First-principles data

1. amorphous form of InGaZnO4, Zn atom (bonded to 4 O; 3.71 Å from the defect) at an O vacancy holding two H (charge +2; as one H on metal and a hydroxyl; the missing O was bonded to 2 In, 1 Ga and 1 Zn; nearest metals Ga at 2.0 Å, In at 2.2 Å, Zn at 2.5 Å, In at 2.5 Å and Zn at 3.2 Å): LAK on r2SCAN geometries (remark: such values missed their lab check; a learned potential made the glass; the sign means little, as η is near 1) QCC C_Q for Zn-67 -21.9 MHz